First-principles data

[r2SCAN+rVV10] hydrogenated amorphous silicon carbonitride (SiCN:H) with 39% H (modelled as Si36N22C28H54), reaction Si-CH3 + CH3OH → Si-OCH3 + CH4 of one molecule with one Si-CH3 bond, at one 1.87 Å bond picked as typical, with the attacked Si bonded to 1 N and 3 C, and the leaving C to 3 H and 1 Si at angles of 111°, 111° and 112° to the bond, in the product (remark: the glass is a bond-switching model): Bader charge on the attacked Si atom = 2.98 e, QTAIM charge of the molecule's O atom = -1.39 e
[r2SCAN+rVV10] organosilica glass (SiCOH) with Si:CH3 = 3:2 (model composition Si₂₇C₁₈O₄₅H₅₄), reaction Si-CH3 + HF → Si-F + CH4 of one molecule with one Si-CH3 bond, at one 1.84 Å bond picked for a low product, with the attacked Si bonded to 3 O and 1 C, and the leaving C to 3 H and 1 Si at angles of 107°, 112° and 113° to the bond, in the product (remark: the glass is a bond-switching model): Bader charge on the attacked Si atom = 3.27 e, QTAIM charge of the molecule's F atom = -0.86 e
[r2SCAN+rVV10] amorphous SiOCN (hydrogen content 11 at.%, cell composition Si₄₀O₄₀N₁₈C₁₀H₁₄), reaction Si-N + HCl → Si-Cl + H-N of one molecule with one Si-N bond, at one 1.81 Å bond picked as typical, with the attacked Si bonded to 2 O and 2 N, and the leaving N to 3 Si at angles of 106° and 127° to the bond, at the transition state (remark: the glass is a bond-switching model): Bader charge on the attacked Si atom = 3.03 e, Bader charge q(N) of the leaving atom = -2.06 e, QTAIM charge of the molecule's Cl atom = -0.66 e, q_Bader(transferred H) = 0.49 e
[r2SCAN+rVV10] non-crystalline SiC hydrogenated to 42 at.% H (cell formula Si₄₀C₄₄H₆₀), reaction Si-Si + HCl → Si-Cl + H-Si of one molecule with one Si-Si bond, at one 2.28 Å bond picked for a low transition state, with the attacked Si bonded to 2 C and 2 Si, and the leaving Si to 3 C and 1 Si at angles of 103°, 112° and 117° to the bond, at the transition state (remark: the glass is a bond-switching model; other bonds change too): Bader charge on the attacked Si atom = 1.69 e, Bader charge q(Si) of the leaving atom = 2.38 e, QTAIM charge of the molecule's Cl atom = -0.58 e, q_Bader(transferred H) = -0.44 e
[r2SCAN+rVV10] non-crystalline silicon oxycarbide containing 9 atom % C but no H (simulation cell Si₄₂C₁₀O₆₄), reaction Si-C + HF → Si-F + H-C of one molecule with one Si-C bond, at one 1.89 Å bond picked as typical, with the attacked Si bonded to 2 O and 2 C, and the leaving C to 4 Si at angles of 82°, 112° and 120° to the bond, at the transition state (remark: the glass is a bond-switching model): Bader charge on the attacked Si atom = 3.07 e, Bader charge q(C) of the leaving atom = -2.55 e, QTAIM charge of the molecule's F atom = -0.77 e, q_Bader(transferred H) = 0.48 e
[r2SCAN+rVV10] BPSG oxide with atomic ratios B/Si = 3/14 and P/Si = 2/14 (simulation cell Si₂₈B₆P₄O₇₅), reaction Si-O + HF → Si-F + H-O of one molecule with one Si-O bond, one 1.63 Å bond screened for a low transition-state energy, first shell of attacked Si: 4 O, of leaving O: 2 Si at 126° from the bond, before the molecule is introduced (remark: the glass is a bond-switching model): Bader charge on the attacked Si atom = 3.27 e, Bader charge q(O) of the leaving atom = -1.62 e
[r2SCAN+rVV10] PSG with a cation fraction P/(P + Si) of 1/9 (model Si₃₂P₄O₇₄), reaction Si-O + HBr → Si-Br + H-O of one molecule with one Si-O bond, in the reactant complex for cleavage of one typical Si–O bond (length 1.61 Å, Si–O–Si angle 162°, Si center bound to 4 O, departing O to 2 Si) (remark: the glass is a bond-switching model): Bader charge on the attacked Si atom = 3.28 e, Bader charge q(O) of the leaving atom = -1.64 e, QTAIM charge of the molecule's Br atom = -0.22 e, q_Bader(transferred H) = 0.23 e
[r2SCAN+rVV10] organosilicate glass (SiCOH) with one methyl group to each Si (modelled as Si22C22O33H66), reaction Si-O + NH3 → Si-NH2 + H-O of one molecule with one Si-O bond, at one 1.65 Å bond picked for a low transition state and for a low product, with the attacked Si bonded to 3 O and 1 C, and the leaving O to 2 Si at an angle of 128° to the bond, with the molecule beside it, before it reacts (remark: the glass is a bond-switching model): Bader charge on the attacked Si atom = 3.14 e, Bader charge q(O) of the leaving atom = -1.64 e, QTAIM charge of the molecule's N atom = -1.18 e, q_Bader(transferred H) = 0.38 e
[r2SCAN+rVV10] a-SiO_x with x = 1.5 (simulation cell: Si₄₄O₆₆), reaction Si-Si + NH3 → Si-NH2 + H-Si of one molecule with one Si-Si bond, at one 2.36 Å bond picked for a low product, with the attacked Si bonded to 2 O and 2 Si, and the leaving Si to 2 O and 2 Si at angles of 97°, 115° and 117° to the bond, with the molecule beside it, before it reacts (remark: the glass is a bond-switching model): Bader charge on the attacked Si atom = 2.08 e, Bader charge q(Si) of the leaving atom = 1.52 e, QTAIM charge of the molecule's N atom = -1.27 e, q_Bader(transferred H) = 0.43 e
[r2SCAN+rVV10] amorphous Si4O5N2, reaction Si-N + H2O → Si-OH + H-N of one molecule with one Si-N bond, at one 1.84 Å bond picked for a low transition state and for a low product, with the attacked Si bonded to 3 O and 1 N, and the leaving N to 3 Si at angles of 110° and 142° to the bond, with the molecule beside it, before it reacts (remark: a learned potential made the glass): Bader charge on the attacked Si atom = 3.22 e, Bader charge q(N) of the leaving atom = -2.25 e, QTAIM charge of the molecule's O atom = -1.39 e, q_Bader(transferred H) = 0.68 e
[r2SCAN+rVV10] F-doped silicon oxide (SiOF) with 7 at.% F (amorphous Si₃₆F₈O₆₈ model), reaction Si-O + H2O → Si-OH + H-O of one molecule with one Si-O bond, at one 1.62 Å bond picked for a low transition state, with the attacked Si bonded to 1 F and 3 O, and the leaving O to 2 Si at an angle of 135° to the bond, before the molecule comes (remark: the glass is a bond-switching model): Bader charge on the attacked Si atom = 3.28 e, Bader charge q(O) of the leaving atom = -1.63 e
[r2SCAN+rVV10] a-SiO₂, reaction Si-O + H2O → Si-OH + H-O of one molecule with one Si-O bond, activated complex for one scissile bond (1.63 Å, chosen for a low TS), attacked Si center bound to 4 O, leaving-group O to 2 Si at 117° to the scissile bond (remark: a learned potential made the glass; the attacked bond doesn't fully break): Bader charge on the attacked Si atom = 3.25 e, Bader charge q(O) of the leaving atom = -1.56 e, QTAIM charge of the molecule's O atom = -1.40 e, q_Bader(transferred H) = 0.68 e
[r2SCAN+rVV10] hydrogenated amorphous silicon carbonitride (a-SiCN:H, 21 at.% H, Si₄₆N₃₂C₂₆H₂₈ cell), reaction Si-C + H2O → Si-OH + H-C of one molecule with one Si-C bond, at one 1.91 Å bond picked for a low product, with the attacked Si bonded to 2 N and 2 C, and the leaving C to 1 H and 3 Si at angles of 84°, 114° and 122° to the bond, with the molecule beside it, before it reacts (remark: the glass is a bond-switching model): Bader charge on the attacked Si atom = 2.94 e, Bader charge q(C) of the leaving atom = -2.09 e, QTAIM charge of the molecule's O atom = -1.25 e, q_Bader(transferred H) = 0.60 e
[r2SCAN+rVV10] a-Si₂N₂O, reaction Si-N + HBr → Si-Br + H-N of one molecule with one Si-N bond, at one 1.72 Å bond picked for a low transition state, with the attacked Si bonded to 1 O and 3 N, and the leaving N to 3 Si at angles of 87° and 122° to the bond, before the molecule comes (remark: a learned potential made the glass): Bader charge on the attacked Si atom = 3.13 e, Bader charge q(N) of the leaving atom = -2.29 e
[r2SCAN+rVV10] hybrid organosilica glass (SiCOH) with CH₂ substituted for one in four bridging oxygens (simulation cell Si₃₂C₁₆O₄₈H₃₂), reaction Si-O + H2 → Si-H + H-O of one molecule with one Si-O bond, after reaction at a typical Si–O bond with length 1.62 Å and Si–O–Si angle 138°, attacked Si initially having 3 O and 1 C neighbors, leaving O having 2 Si (remark: the glass is a bond-switching model): Bader charge on the attacked Si atom = 3.02 e, Bader charge q(O) of the leaving atom = -1.49 e, Bader charge on the attacking H atom of the molecule = -0.68 e, q_Bader(transferred H) = 0.65 e
[r2SCAN+rVV10] amorphous SiBCN with 8% H (modelled as Si28B24N54C8H10), reaction Si-N + H2O → Si-OH + H-N of one molecule with one Si-N bond, at one 1.74 Å bond picked as typical, with the attacked Si bonded to 4 N, and the leaving N to 1 B and 2 Si at angles of 116° and 121° to the bond, before the molecule comes (remark: the glass is a bond-switching model): Bader charge on the attacked Si atom = 3.10 e, Bader charge q(N) of the leaving atom = -2.31 e
[r2SCAN+rVV10] a-SiN:H with 20 at.% H (Si₄₄N₆₂H₂₆ model), reaction Si-N + HF → Si-F + H-N of one molecule with one Si-N bond, at one 1.76 Å bond picked as typical, with the attacked Si bonded to 4 N, and the leaving N to 1 H and 2 Si at angles of 103° and 121° to the bond, at the transition state (remark: the glass is a bond-switching model; the attacked bond doesn't fully break): Bader charge on the attacked Si atom = 3.08 e, Bader charge q(N) of the leaving atom = -1.89 e, QTAIM charge of the molecule's F atom = -0.81 e, q_Bader(transferred H) = 0.61 e
[r2SCAN+rVV10] SiN:H (Si-rich, amorphous, H content 13 at.%, model Si₅₂N₅₆H₁₆), reaction Si-H + HF → Si-F + H2 of one molecule with one Si-H bond, at one 1.48 Å bond picked as typical, with the attacked Si bonded to 1 H, 2 N and 1 Si, and the leaving H to 1 Si, with the molecule beside it, before it reacts (remark: the glass is a bond-switching model): Bader charge on the attacked Si atom = 1.85 e, Bader charge q(H) of the leaving atom = -0.65 e, QTAIM charge of the molecule's F atom = -0.81 e, q_Bader(transferred H) = 0.72 e